DFT results

Within ωB97M-V//ωB97X-D3(BJ), the product complex of the gas-phase abstraction MoH2(EtCp)2 + O → MoH(EtCp)2 + OH (triplet) (remark: not checked against measurements) is found to have a relative enthalpy at 298 K (vs. separated reactants) of -366.9 kJ mol⁻¹. gaseous Si(OMe)3(acac) (name: (acetylacetonato)trimethoxysilane) was studied in ωB97M-V//ωB97X-D3(BJ), where its energy change of the cation on relaxation from the neutral geometry equals -0.95 eV and its energy of the relaxed anion relative to the anion at the neutral geometry equals -0.52 eV. O interstitial in amorphous In-Ga-Zn-O (In:Ga:Zn = 1:1:2) (at a site where it rests at charge 0 as a peroxide ion, with O bonded to Ga at 1.93 Å, Zn at 2.04 Å, and O bonded to Ga at 1.89 Å, Zn at 1.97 Å) was studied in r2SCAN (remark: a learned potential made the glass; not checked against measurements, and a related check on crystals missed; a single hole may be bound too weakly; one site in one model; includes a lasting rearrangement of the glass; the holes would rather be in the valence band), where its effective U parameter (correlation energy) equals 0.63 eV. Within HSE06, O on N's site with added H near the interface of Si3N4 on the polar faces of GaN (6.0 Å into the GaN from interface 2, the N face, (000-1), of GaN against Si3N4) (remark: one site in one model; not checked against measurements) is found to have a hydrogen binding energy (positive when bound, relative to the free atom) for a charge-conserving reaction at q = +1 of -0.61 eV, an energy released on binding a free H atom when EF lies at the top of the GaN valence band of 3.39 eV, a binding energy relative to an isolated H atom with the Fermi level at midgap of GaN (positive = bound) of 1.78 eV and an energy gain on capture of a neutral H atom from vacuum (Fermi level at the GaN conduction-band minimum, positive if exothermic) of 1.33 eV.